## SnPtS3Se in P3m1, -1.6% biaxial strain in the (0001) plane
PBE+D3(BJ) results
volume: 20.9 Å³/atom

## Co-Ni-Al compound CoNi3Al4 in Im-3m, +0.5% biaxial strain in the (001) plane
PBEsol results
volume: 11.7 Å³/atom

## TaNb5N6 (tantalum niobium nitride) in P-6m2
SevenNet-0 (machine-learned potential) results
volume: 10.9 Å³/atom

## ordered Ge0.25Si0.75O2 in Fmm2, at 12 GPa
r²SCAN results
volume: 16.8 Å³/atom